Simulation summary

With DFT (r2SCAN), we obtain for Y₂IrGa₃ (Cm) a stiffness matrix element C44 of 55.7 GPa, a stiffness matrix element C55 of 41.4 GPa, a stiffness matrix element C66 of 59.3 GPa, a stiffness matrix element C15 of -1.6 GPa, a stiffness matrix element C25 of 13.2 GPa and a stiffness matrix element C35 of 5.3 GPa. With DFT (r2SCAN), we obtain for TaSb₂ (C2/m) a stiffness matrix element C46 of 9.8 GPa. With DFT (r2SCAN), we obtain for Ag₂Cr₃SbS₈ (R-3m) a stiffness matrix element C11 of 125 GPa, a stiffness matrix element C12 of 59.3 GPa, a stiffness matrix element C13 of 57.7 GPa, a stiffness matrix element C33 of 153 GPa, a stiffness matrix element C44 of 30.1 GPa and a stiffness matrix element C14 of 8.4 GPa. Calculations on Ba2AuAs2 (C2/m) with r2SCAN+rVV10 yield a stiffness matrix element C44 of 32.3 GPa, a stiffness matrix element C55 of 34.9 GPa, a stiffness matrix element C66 of 20.0 GPa, a stiffness matrix element C15 of -9.2 GPa, a stiffness matrix element C25 of -1.2 GPa and a stiffness matrix element C35 of 0.0 GPa.